{"formula": "NaLi2H3", "sg": "P-3m1", "case": "carriers: holes", "xc": "full matrix elements in PBEsol, on HSE06's bands", "μ_h from full matrix elements [cm²/(V s)]": 17}
{"formula": "KLiTe", "sg": "P4/nmm", "case": "carriers: holes", "xc": "full matrix elements in PBEsol, on HSE06's bands", "μ_h from full matrix elements [cm²/(V s)]": 12}
{"formula": "zinc-blende BP", "case": "carriers: holes", "xc": "full matrix elements in PBEsol, on HSE06's bands", "μ_h from full matrix elements [cm²/(V s)]": 1100}